## In-Ga-Zn oxide (amorphous, 3:2:1 metal atomic ratio), O atom (bonded to 3 In and 1 Ga at 1.93 to 2.27 Å), non-defective cell, melt-quench realization 4
LAK on r2SCAN geometries results
remark: such values missed their lab check; a learned potential made the glass
nuclear quadrupole coupling constant C_Q of ¹⁷O: 1.24 MHz

## amorphous oxide of In and Ga in the atomic ratio 2:1, O atom (bonded to 2 In and 2 Ga at 1.90 to 2.22 Å), non-defective cell, melt-quench realization 4
r2SCAN with semicore states results
remark: such values missed their lab check; a learned potential made the glass
nuclear quadrupole coupling constant C_Q of ¹⁷O: 1.45 MHz

## In-Ga-Zn oxide (amorphous, 3:1:1 metal atomic ratio), O atom (bonded to 3 In at 2.07 to 2.17 Å), non-defective cell, melt-quench realization 8
r2SCAN with semicore states results
remark: such values missed their lab check; a learned potential made the glass
nuclear quadrupole coupling constant C_Q of ¹⁷O: 4.24 MHz

## amorphous oxide of Ga and Zn in the atomic ratio 1:1, O atom (bonded to 1 Ga and 3 Zn at 1.88 to 2.16 Å), non-defective cell, melt-quench realization 7
LAK on r2SCAN geometries results
remark: such values missed their lab check; a learned potential made the glass
nuclear quadrupole coupling constant C_Q of ¹⁷O: -1.75 MHz

## amorphous oxide of In and Zn in the atomic ratio 1:3, O atom (bonded to 2 In and 3 Zn; 3.71 Å from the defect) at an O vacancy (charge +2; the missing O was bonded to 1 In and 3 Zn; nearest metals Zn at 2.2 Å, Zn at 2.4 Å, Zn at 2.4 Å, In at 2.6 Å and Zn at 3.1 Å)
HSE06 on r2SCAN geometries results
remark: such values missed their lab check; a learned potential made the glass
nuclear quadrupole coupling constant C_Q of ¹⁷O: -1.34 MHz

## amorphous In-Ga oxide (In:Ga = 1:5), O atom (bonded to 2 In and 1 Ga; 3.99 Å from the defect) at interstitial H (charge -1; as H on metal; nearest metals Ga at 1.5 Å, In at 2.3 Å, Ga at 2.3 Å, Ga at 3.5 Å and Ga at 3.5 Å)
HSE06 on r2SCAN geometries results
remark: such values missed their lab check; a learned potential made the glass; usually not the lowest form at this charge; includes a lasting rearrangement of the glass
nuclear quadrupole coupling constant C_Q of ¹⁷O: 4.10 MHz

## amorphous oxide of Ga and Zn in the atomic ratio 1:2, O atom (bonded to 2 Ga and 1 Zn; 3.05 Å from the defect) at interstitial H (charge +1; as a hydroxyl; nearest metals Zn at 2.3 Å, Zn at 2.5 Å, Ga at 2.6 Å, Zn at 2.8 Å and Ga at 2.9 Å)
HSE06 on r2SCAN geometries results
remark: such values missed their lab check; a learned potential made the glass; includes a lasting rearrangement of the glass
nuclear quadrupole coupling constant C_Q of ¹⁷O: 5.25 MHz

## In-Ga-Zn oxide (amorphous, 2:3:1 metal atomic ratio), O atom (bonded to 1 In, 2 Ga and 1 Zn; to 1 In and 2 Ga without the defect; 2.64 Å from the defect) at interstitial H (charge -1; as H on metal; nearest metals Ga at 1.7 Å, Zn at 1.7 Å, Ga at 2.5 Å, In at 3.5 Å and In at 3.6 Å)
LAK on r2SCAN geometries results
remark: such values missed their lab check; a learned potential made the glass; usually not the lowest form at this charge; includes a lasting rearrangement of the glass; the sign means little, as η is near 1
nuclear quadrupole coupling constant C_Q of ¹⁷O: 1.74 MHz

## amorphous oxide of In and Zn in the atomic ratio 5:1, O atom (bonded to 4 In; 2.25 Å from the defect) at interstitial H (charge +1; as a hydroxyl; nearest metals Zn at 2.5 Å, In at 2.6 Å, In at 2.7 Å, In at 2.9 Å and In at 3.1 Å)
HSE06 on r2SCAN geometries results
remark: such values missed their lab check; a learned potential made the glass
nuclear quadrupole coupling constant C_Q of ¹⁷O: -2.47 MHz

## amorphous In-Zn oxide (In:Zn = 2:1), O atom (neighbours Zn at 1.90 Å (which has 4 O), Zn at 2.08 Å (4 O), In at 2.17 Å (5 O), In at 2.47 Å (5 O); 2.8 Å from the defect) at interstitial H (charge -1; as H on metal; nearest metals In at 1.9 Å, In at 2.0 Å, Zn at 2.9 Å, In at 3.1 Å and In at 3.1 Å)
LAK on r2SCAN geometries results
remark: such values missed their lab check; a learned potential made the glass; usually not the lowest form at this charge
nuclear quadrupole coupling constant C_Q of ¹⁷O: 2.53 MHz
electric field gradient asymmetry parameter: 0.43

## amorphous In-Ga-Zn oxide (In:Ga:Zn = 1:3:6), O atom (bonded to 1 Ga and 2 Zn; 3.86 Å from the defect) at interstitial H (charge +1; as a hydroxyl; nearest metals Zn at 2.4 Å, Zn at 2.4 Å, Zn at 2.5 Å, Ga at 2.6 Å and Zn at 2.6 Å)
LAK on r2SCAN geometries results
remark: such values missed their lab check; a learned potential made the glass
nuclear quadrupole coupling constant C_Q of ¹⁷O: 3.10 MHz

## amorphous In-Zn oxide (In:Zn = 1:5), O atom (bonded to 1 In and 2 Zn; to 1 In and 3 Zn without the defect; 3.05 Å from the defect) at an O vacancy holding one H (charge +1; as H on metal; the missing O was bonded to 1 In and 3 Zn; nearest metals In at 2.0 Å, Zn at 2.1 Å, Zn at 2.3 Å, Zn at 3.1 Å and Zn at 3.2 Å)
r²SCAN results
remark: such values missed their lab check; a learned potential made the glass
nuclear quadrupole coupling constant C_Q of ¹⁷O: 5.11 MHz
electric field gradient asymmetry parameter: 0.07

## amorphous Ga-Zn oxide (Ga:Zn = 5:1), O atom (bonded to 1 Ga and 2 Zn; 3.58 Å from the defect) at an O vacancy (charge 0; the missing O was bonded to 3 Ga and 1 Zn; nearest metals Ga at 1.4 Å, Ga at 1.8 Å, Zn at 2.6 Å, Ga at 2.8 Å and Ga at 3.5 Å)
LAK on r2SCAN geometries results
remark: such values missed their lab check; a learned potential made the glass; includes a lasting rearrangement of the glass
nuclear quadrupole coupling constant C_Q of ¹⁷O: 4.63 MHz

## amorphous oxide of Ga and Zn in the atomic ratio 2:1, O atom (bonded to 2 Ga and 1 Zn; 2.85 Å from the defect) at interstitial H (charge -1; as a hydroxyl; nearest metals Ga at 2.5 Å, Zn at 2.5 Å, Zn at 2.5 Å, Ga at 3.0 Å and Ga at 3.0 Å)
LAK on r2SCAN geometries results
remark: such values missed their lab check; a learned potential made the glass; metals trap two of the electrons; includes a lasting rearrangement of the glass
nuclear quadrupole coupling constant C_Q of ¹⁷O: 4.63 MHz

## In-Ga-Zn oxide (amorphous, 1:2:1 metal atomic ratio), O atom (bonded to 3 In and 1 Ga at 1.89 to 2.49 Å), non-defective cell, melt-quench realization 7
r2SCAN with semicore states results
remark: such values missed their lab check; a learned potential made the glass
nuclear quadrupole coupling constant C_Q of ¹⁷O: -1.59 MHz

## In-Ga-Zn oxide (amorphous, 1:4:1 metal atomic ratio), O atom (bonded to 1 In, 1 Ga and 1 Zn at 1.81 to 2.12 Å), non-defective cell, melt-quench realization 7
r2SCAN with semicore states results
remark: such values missed their lab check; a learned potential made the glass
nuclear quadrupole coupling constant C_Q of ¹⁷O: 4.73 MHz

## In-Ga-Zn oxide (amorphous, 2:1:3 metal atomic ratio), O atom (bonded to 2 Ga and 1 Zn at 1.83 to 2.14 Å), non-defective cell, melt-quench realization 3
r2SCAN with semicore states results
remark: such values missed their lab check; a learned potential made the glass
nuclear quadrupole coupling constant C_Q of ¹⁷O: 3.32 MHz

## amorphous oxide of In and Ga in the atomic ratio 3:1, O atom (bonded to 4 In; 3.89 Å from the defect) at interstitial H (charge -1; as a hydroxyl; nearest metals Ga at 2.3 Å, In at 2.7 Å, In at 2.8 Å, In at 2.9 Å and In at 3.1 Å)
LAK on r2SCAN geometries results
remark: such values missed their lab check; a learned potential made the glass; metals trap two of the electrons, and in HSE06 such forms are almost never as stable as charge +1; includes a lasting rearrangement of the glass
nuclear quadrupole coupling constant C_Q of ¹⁷O: 1.63 MHz

## amorphous Ga2O3 (a-Ga2O3), O atom (bonded to 3 Ga; 3.76 Å from the defect) at an O vacancy (charge 0; the missing O was bonded to 4 Ga; nearest metals Ga at 2.0 Å, Ga at 2.1 Å, Ga at 2.3 Å, Ga at 2.3 Å and Ga at 3.1 Å)
HSE06 on r2SCAN geometries results
remark: such values missed their lab check; a learned potential made the glass
nuclear quadrupole coupling constant C_Q of ¹⁷O: 4.80 MHz

## amorphous oxide of In and Ga in the atomic ratio 1:1, O atom (bonded to 3 In and 1 Ga; to 2 In and 1 Ga without the defect; 3.78 Å from the defect) at interstitial H (charge -1; as a hydroxyl; nearest metals Ga at 2.4 Å, In at 2.5 Å, In at 2.6 Å, Ga at 2.6 Å and Ga at 2.8 Å)
HSE06 on r2SCAN geometries results
remark: such values missed their lab check; a learned potential made the glass; it may ionize in a larger cell; metals trap two of the electrons, and in HSE06 such forms are almost never as stable as charge +1; includes a lasting rearrangement of the glass
nuclear quadrupole coupling constant C_Q of ¹⁷O: -3.50 MHz

## amorphous oxide of In and Zn in the atomic ratio 1:2, O atom (bonded to 1 In and 3 Zn at 1.93 to 2.47 Å), non-defective cell, melt-quench realization 4
LAK on r2SCAN geometries results
remark: such values missed their lab check; a learned potential made the glass
nuclear quadrupole coupling constant C_Q of ¹⁷O: -1.67 MHz

## In-Ga-Zn oxide (amorphous, 5:1:6 metal atomic ratio), O atom (bonded to 1 Ga and 2 Zn; 2.77 Å from the defect) at an O vacancy with one H 2.6 Å away (charge -1; as H on metal; the missing O was bonded to 2 In and 2 Zn; the metals nearest to the vacant site are In at 1.6 Å, In at 1.9 Å, Zn at 2.6 Å, Zn at 2.7 Å and Zn at 2.9 Å)
r²SCAN results
remark: such values missed their lab check; a learned potential made the glass; it may ionize in a larger cell; metals trap two of the electrons, and in HSE06 such forms are almost never as stable as charge +1
nuclear quadrupole coupling constant C_Q of ¹⁷O: 3.60 MHz
electric field gradient asymmetry parameter: 0.65

## amorphous InGaZnO4 (cooled at 270 K/ps), O atom (bonded to 2 In, 1 Ga and 1 Zn; 3.98 Å from the defect) at interstitial H (charge +1; as a hydroxyl; nearest metals Zn at 2.3 Å, Zn at 2.6 Å, In at 2.7 Å, Ga at 2.7 Å and Zn at 2.7 Å)
HSE06 on r2SCAN geometries results
remark: such values missed their lab check; a learned potential made the glass
nuclear quadrupole coupling constant C_Q of ¹⁷O: -2.10 MHz

## amorphous oxide of In and Ga in the atomic ratio 1:2, O atom (bonded to 3 In and 1 Ga; 3.68 Å from the defect) at interstitial H (charge +1; as a hydroxyl; nearest metals Ga at 2.4 Å, In at 2.6 Å, In at 2.7 Å, In at 3.0 Å and Ga at 3.1 Å)
HSE06 on r2SCAN geometries results
remark: such values missed their lab check; a learned potential made the glass
nuclear quadrupole coupling constant C_Q of ¹⁷O: 2.32 MHz